Q: What does AM05 give for InAl$_3$N$_2$As$_2$ (P3m1) (ε$_{biax}$ = +0.5% in the (11$\bar{2}$0) plane)?
A: The density of states within about 0.2 eV of the Fermi level is 0.086 states/eV per atom.